Calculated properties

compound & system & functional & highest Hirshfeld spin population on one F atom & Hirshfeld spin population on the amido ligand \\
\hline
gaseous IrF3(NH2)⁻ & triplet, anion of: amidotrifluoroiridium & ωB97X-D3(BJ) & 0.08 & 0.26 \\